Calculated properties

With r2SCAN+U, we obtain for BeTi2O3 in P-62m an E_form of -2.51 eV/atom. With DFT (r2SCAN), we obtain for cubic ReRhTa₂ in Fm3̄m an E_form of -0.38 eV/atom. Calculations on KFeF4 in Pnma with r2SCAN+U+rVV10 yield an E_form of -2.84 eV/atom. Calculations on cubic Br₃TlZn in Pm3̄m with r2SCAN+rVV10 yield an E_form of -0.91 eV/atom.